Simulation summary

Formula	Functional	Remark	Thermochemical threshold energy at 0 K [eV]
gas-phase electron-impact dissociative ionization e + ReS3 → ReS2⁺ + S + 2e	r2SCAN-D4//ωB97X-D3(BJ)	not checked against measurements; a ground state's spin is unsure	13.54
gas-phase NH2⁺ formation via e⁻ + Ti(NH2)4 → Ti(NH2)3 + NH2⁺ + 2e⁻	ωB97M-V//ωB97X-D3(BJ)	not checked against measurements	14.63